DFT (PBEsol) predicts that ordered Ba₀.₅Sr₀.₅TiO₃ (P4/mmm) ((001)-plane biaxial strain: +3%) (remark: doubtful) has a directional harmonic mean hole mass ⟨1/mh*⟩⁻¹ of 1.174 m_e.
PBE+D3(BJ) gives ordered AlAs₀.₅Sb₀.₅ (P3m1) (-1% [0001] uniaxial strain) a directional harmonic mean hole mass ⟨1/mh*⟩⁻¹ of 0.242 m_e, an energy relative to the unstrained structure of 0.948 meV per atom and a uniaxial normal stress (compression negative) of -1.180 GPa.